{"compound": "a-In–Ga–Zn–O with cation ratio In:Ga:Zn = 2:3:1", "system": "Ga atom (bonded to 5 O; 3.84 Å from the defect) at interstitial H (charge +1; as a hydroxyl; nearest metals Ga at 2.4 Å, Ga at 2.7 Å, Ga at 2.7 Å, Ga at 3.4 Å and In at 3.5 Å)", "method": "LAK on r2SCAN geometries", "remark": "such values missed their lab check; a learned potential made the glass", "⁷¹Ga NMR quadrupolar coupling parameter C_Q [MHz]": -36.0}
{"compound": "amorphous In-Ga oxide (In:Ga = 1:5)", "system": "Ga atom (bonded to 5 O; 2.47 Å from the defect) at interstitial H (charge -1; as a hydroxyl; nearest metals Ga at 2.5 Å, In at 2.7 Å, Ga at 2.7 Å, Ga at 2.9 Å and Ga at 2.9 Å)", "method": "HSE06 on r2SCAN geometries", "remark": "such values missed their lab check; a learned potential made the glass; metals trap two of the electrons, and in HSE06 such forms are almost never as stable as charge +1", "⁷¹Ga NMR quadrupolar coupling parameter C_Q [MHz]": 6.7}
{"compound": "Ga-Zn-O in the amorphous phase (Ga:Zn at. ratio 5:1)", "system": "Ga atom (bonded to 5 O at 1.87 to 2.04 Å) (the higher in coupling of 2 such), pristine, quenched model 7", "method": "r2SCAN with semicore states", "remark": "such values missed their lab check; a learned potential made the glass", "⁷¹Ga NMR quadrupolar coupling parameter C_Q [MHz]": 8.0}
{"compound": "In-Ga-O in the amorphous phase (In:Ga at. ratio 1:2)", "system": "Ga atom (bonded to 5 O; 3.56 Å from the defect) at an O vacancy (charge 0; the missing O was bonded to 1 In and 2 Ga; nearest metals Ga at 1.5 Å, In at 1.9 Å, Ga at 2.4 Å, In at 3.2 Å and Ga at 3.6 Å)", "method": "r2SCAN", "remark": "such values missed their lab check; a learned potential made the glass", "⁷¹Ga NMR quadrupolar coupling parameter C_Q [MHz]": -12.2, "η (EFG)": 0.81}